Within r2SCAN with HSE06 band edges, an Yb/CdSe(0001) Schottky contact (remark: this method failed a lab check: a barrier's change between two contacts on one III–V crystal; this method failed a lab check: a barrier's change between two nitrides or other such compounds on Si or Ge) is found to have a Schottky barrier Φ_n of -0.29 eV and a Schottky barrier Φ_p of 1.70 eV. Ag(111) in contact with ZrO₂(110) (polar orthorhombic hafnia type) was studied in r2SCAN+rVV10 with HSE06 band edges, where its Schottky barrier Φ_n equals 2.32 eV. Within r2SCAN+rVV10 with HSE06 band edges, P21/m NbSe3(001) on Pm-3m CsHgF3(100) (remark: this method failed a lab check: a barrier's change between two metals on one substrate) is found to have a Schottky barrier Φ_n of 0.35 eV and a Schottky barrier Φ_p of 1.98 eV. a TiRu/InP(100) Schottky contact was studied in r2SCAN with HSE06 band edges (remark: this method failed its lab check), where its Schottky barrier Φ_n equals 0.29 eV and its Schottky barrier Φ_p equals 1.04 eV. a Ti₀.₉Lu₀.₁O₁.₉₅/ML MoSe₂ gate stack was studied in r2SCAN with hybrid band edges (remark: a learned potential made the glass; this method failed its lab check), where its conduction band step from MoSe₂ to Ti₀.₉Lu₀.₁O₁.₉₅ equals 0.20 eV and its valence band step from Ti₀.₉Lu₀.₁O₁.₉₅ to MoSe₂ equals 2.732 eV. Within r2SCAN+rVV10 with HSE06 band edges, a RuO₂(100) [P4₂/mnm] contact on GeO₂(101̄1) [P3₁21] (remark: this method failed a lab check: a barrier's change between two metals on one substrate) is found to have a Schottky barrier Φ_n of 2.13 eV and a Schottky barrier Φ_p of 3.30 eV. Within r2SCAN with HSE06 band edges, a Pd₅In₃/GaN(0001) Schottky contact (remark: this method failed its lab check) is found to have a Schottky barrier Φ_n of 1.08 eV and a Schottky barrier Φ_p of 2.07 eV. Within r2SCAN with HSE06 band edges, a Zr₃In/3C-SiC(110) Schottky contact (remark: this method failed its lab check) is found to have a Schottky barrier Φ_n of 0.57 eV and a Schottky barrier Φ_p of 1.65 eV. Within r2SCAN with HSE06 band edges, an YIr/InGaAs₂(001) Schottky contact (remark: this method failed its lab check) is found to have a Schottky barrier Φ_n of -0.39 eV and a Schottky barrier Φ_p of 0.90 eV. Within r2SCAN+rVV10 with HSE06 band edges, a TiC(100) [Fm3̄m] contact on LaVO₄(011) [P2₁/c] (remark: this method failed a lab check: a barrier's change between two metals on one substrate) is found to have a Schottky barrier Φ_n of 1.28 eV and a Schottky barrier Φ_p of 3.84 eV. a ZrGe₂/AlN(0001) Schottky contact was studied in r2SCAN with HSE06 band edges (remark: this method failed its lab check), where its Schottky barrier Φ_n equals 2.71 eV and its Schottky barrier Φ_p equals 2.90 eV. an YIr₂(100) [Fd3̄m] contact on Y₃TaO₇(010) [C222₁] was studied in r2SCAN+rVV10 with HSE06 band edges (remark: this method failed a lab check: a barrier's change between two metals on one substrate), where its Schottky barrier Φ_n equals 0.65 eV and its Schottky barrier Φ_p equals 4.42 eV. Within r2SCAN with HSE06 band edges, GdB6 on 3C-SiC(001) (remark: this method failed its lab check; 4f levels left out) is found to have a Schottky barrier Φ_n of 1.05 eV and a Schottky barrier Φ_p of 1.17 eV. TiN(001) in contact with antifluorite-type Li₂O(111) was studied in r2SCAN+rVV10 with HSE06 band edges, where its Schottky barrier Φ_n equals 3.15 eV. a TiSi₂(111) [Fddd] contact on AlN(101̄0) [P6₃mc] was studied in r2SCAN+rVV10 with HSE06 band edges (remark: this method failed a lab check: a barrier's change between two metals on one substrate), where its Schottky barrier Φ_n equals 2.32 eV and its Schottky barrier Φ_p equals 3.33 eV. Within r2SCAN+rVV10 with HSE06 band edges, a NdTe(100) [Fm3̄m] contact on LaBO₃(101) [Pnma] (remark: this method failed a lab check: a barrier's change between two metals on one substrate; 4f levels left out) is found to have a Schottky barrier Φ_n of 1.45 eV and a Schottky barrier Φ_p of 5.29 eV. Pt(001) in contact with valentinite-type Sb₂O₃(100) was studied in r2SCAN+rVV10 with HSE06 band edges, where its Schottky barrier Φ_n equals 1.81 eV. Within r2SCAN+rVV10 with HSE06 band edges, Cd(0001) in contact with monazite-type LaPO₄(010) is found to have a Schottky barrier Φ_n of 3.12 eV. Within r2SCAN with HSE06 band edges, Ru on O-terminated diamond(001) (remark: this method failed its lab check) is found to have a Schottky barrier Φ_n of 3.30 eV and a Schottky barrier Φ_p of 1.99 eV. Within r2SCAN with HSE06 band edges, TiPt8 on InAs(001) (remark: this method failed its lab check) is found to have a Schottky barrier Φ_n of -0.27 eV and a Schottky barrier Φ_p of 0.52 eV. P4/mmm TiAl(101) on Cmc21 Si2N2O(100) was studied in r2SCAN+rVV10 with HSE06 band edges (remark: this method failed a lab check: a barrier's change between two metals on one substrate), where its Schottky barrier Φ_n equals 3.55 eV and its Schottky barrier Φ_p equals 3.10 eV. an Au/CdSe(0001̄) Schottky contact was studied in r2SCAN with HSE06 band edges (remark: this method failed a lab check: a barrier's change between two contacts on one III–V crystal; this method failed a lab check: a barrier's change between two nitrides or other such compounds on Si or Ge), where its Schottky barrier Φ_n equals 0.04 eV and its Schottky barrier Φ_p equals 1.38 eV. Experimentally, Au on CdSe has a Schottky barrier for electrons of 0.49 eV (300 K, n-type). Within r2SCAN with hybrid band edges, an Al₀.₇Ga₀.₃O₁.₅/Ge gate stack (remark: a learned potential made the glass; this method failed its lab check) is found to have a conduction band step from Ge to Al₀.₇Ga₀.₃O₁.₅ of 1.728 eV and a valence band step from Al₀.₇Ga₀.₃O₁.₅ to Ge of 3.863 eV. Within r2SCAN with HSE06 band edges, a MoIr/c-BN(001) Schottky contact (remark: this method failed its lab check) is found to have a Schottky barrier Φ_n of 3.78 eV and a Schottky barrier Φ_p of 2.01 eV. a LaPd₅/O-terminated diamond(110) Schottky contact was studied in r2SCAN with HSE06 band edges (remark: this method failed its lab check), where its Schottky barrier Φ_n equals 3.75 eV and its Schottky barrier Φ_p equals 1.55 eV. Within r2SCAN+rVV10 with HSE06 band edges, Pt(111) in contact with wurtzite-type AlN(112̄0) is found to have a Schottky barrier Φ_n of 3.44 eV. As measured, Pt on AlN has a Schottky barrier for electrons of 0.9 eV (film, 293 K, apparent barrier, ideality factor 5.5, Si-doped n-type, 2 nm GaN cap, forward I-V). a CoSi₂/3C-SiC(110) Schottky contact was studied in r2SCAN with HSE06 band edges (remark: this method failed its lab check), where its Schottky barrier Φ_n equals 0.53 eV and its Schottky barrier Φ_p equals 1.69 eV. In the lab, CoSi2 on SiC shows a Schottky barrier for electrons of 1.05 eV (n-type, lightly doped) and a Schottky barrier for holes of 1.9 eV (p-type, lightly doped). a CoSi/SiGe(100) Schottky contact was studied in r2SCAN with HSE06 band edges, where its Schottky barrier Φ_n equals 0.81 eV and its Schottky barrier Φ_p equals 0.22 eV. Within r2SCAN with HSE06 band edges, RhAs on AlGaN2(000-1) (remark: this method failed its lab check) is found to have a Schottky barrier Φ_n of 1.82 eV and a Schottky barrier Φ_p of 2.36 eV. Within r2SCAN+rVV10 with HSE06 band edges, I-43d Y2C3(110) on P4mm PbTiO3(100) (remark: this method failed a lab check: a barrier's change between two metals on one substrate) is found to have a Schottky barrier Φ_n of 0.20 eV and a Schottky barrier Φ_p of 2.65 eV. HfZn2 on AlGaN2(0001) was studied in r2SCAN with HSE06 band edges (remark: this method failed its lab check), where its Schottky barrier Φ_n equals 1.27 eV and its Schottky barrier Φ_p equals 2.92 eV. a ZrRu/Si(111) Schottky contact was studied in r2SCAN with HSE06 band edges (remark: this method failed its lab check), where its Schottky barrier Φ_n equals 0.36 eV and its Schottky barrier Φ_p equals 0.76 eV.